Simulation summary

| crystal | space group | system | method | result | expt. |
|---|---|---|---|---|---|
| niobium(V) oxide (Nb$_{2}$O$_{5}$) | Cmmm, No. 65 | - | HSE06@PBE | computed band gap 3.41 eV | Nb2O5 (phase not stated): band gap = 3.4 eV (n-type) |
| In$_{2}$N$_{5}$Sc$_{2}$Y | Imm2, No. 44 | (001) in-plane biaxial strain of -0.8% | r²SCAN | energy relative to the unstrained cell 2.061 meV/atom; mean in-plane stress, positive in tension -3.332 GPa | - |
| Ga$_{2}$SeTe | P3m1, No. 156 | P3m1 site ordering, fraction of unlike pairs = 40% | PET-OMAD-S+D3(BJ) (machine-learned potential) | volume 25.3 Å³/atom | - |
| CoMnNi | P3m1, No. 156 | biaxially strained by +3% in the (0001) plane, cell otherwise fixed | PBEsol | density of states within about 0.2 eV of the Fermi level 1.507 states/eV per atom; mean Fermi velocity 2.558 10⁵ m/s; spin polarisation near the Fermi level 3.35 %; largest spin moment on one atom 1.022 μB; mean in-plane stress, positive in tension 16.25 GPa | - |
| anatase hafnia | - | (001) in-plane biaxial strain of +1% | HSE06@PBE | computed band gap 6.18 eV | unstrained HfO2 (amorphous): band gap = 5.7 eV (electron energy loss spectroscopy) |
| PtS$_{4}$Zr | P2/c, No. 13 | pressurized to 2 GPa | PBE+D3(BJ) | volume 19.1 Å³/atom | - |
| cubic ordered Ba$_{0.5}$Ca$_{0.5}$TiO$_{3}$ | #225 | +2.4% (001) biaxial strain, out-of-plane dimension fixed | PBEsol | mean electron effective mass 0.58 m_e | - |
| K$_{2}$NbO$_{6}$Ta | P4/mmm, No. 123 | - | PBEsol | lowest optical phonon at the zone centre (negative if imaginary) -166.9 cm⁻¹; mean electronic relative permittivity 5.989 | - |